First-principles data

ZnN2O2F4 [P2_1/c, #14] / the Bethe-Salpeter equation for an X-ray absorption spectrum (on r²SCAN's bands) / cross-section at the first peak of the N K edge by the Bethe-Salpeter equation: 9.62 Mb
MoNO2F5 [P1, #1] / the Bethe-Salpeter equation for an X-ray absorption spectrum (on r²SCAN's bands) / cross-section at the first peak of the N K edge by the Bethe-Salpeter equation: 9.31 Mb